{"formula": "MoPt2-type VPt2", "sg": "Immm", "case": "-1.5% biaxial strain in the (010) plane", "xc": "HSEsol", "lowest zone-center optical phonon frequency (negative if imaginary) [1/cm]": 114.9}
{"formula": "Zr5VC2N4", "sg": "P-6m2", "xc": "hybrid DFT (HSE06)", "DOS within ~0.4 eV of E_F [states/eV per atom]": 0.208}
{"formula": "triclinic Sr2IrBiO6", "sg": "P-1, triclinic", "case": "cell parameters taken from Ba2IrBiO6", "xc": "DFT (r2SCAN)", "remark": "doubtful", "magnetic moment per atom [μ_B/atom]": 0.20}
{"formula": "tetragonal SrCaZn", "sg": "P4/nmm, tetragonal", "xc": "DFT-PBEsol", "elastic stiffness c33 [GPa]": 39.50, "elastic stiffness c44 [GPa]": 9.36, "Poisson's ratio (Voigt–Reuss–Hill average)": 0.333, "longitudinal sound speed in the polycrystalline material [km/s]": 3.277, "polycrystalline transverse sound velocity [km/s]": 1.638, "Debye temperature Θ_D from the average sound velocity [K]": 170.2}
{"formula": "Ta5Hg", "sg": "P4/mmm", "xc": "DFT (r2SCAN)", "remark": "without LO-TO splitting", "highest-frequency Γ mode without LO–TO splitting [1/cm]": 157}
{"formula": "monoclinic HfTa3Rh4", "sg": "Cm, monoclinic", "xc": "DFT-PBEsol", "mean interatomic distance between tantalum and its 12 nearest neighbouring atoms [angstrom]": 2.862, "mean interatomic distance between hafnium and its 12 nearest neighbouring atoms [angstrom]": 2.866}
{"formula": "rhombohedral FrFeF6", "sg": "R-3m, rhombohedral", "xc": "r²SCAN+SOC", "maximum atom-resolved spin moment [μ_B]": 2.480, "largest absolute orbital contribution to an atom's magnetic moment [μ_B]": 0.003}
{"formula": "InAl2P2As", "sg": "P3m1", "xc": "DFT-PBEsol", "static dielectric constant κ": 12.0}